Calculated properties

At the DFT-r2SCAN level, boron antimonide [R3̄m] shows a volume of 19 Å³ per atom.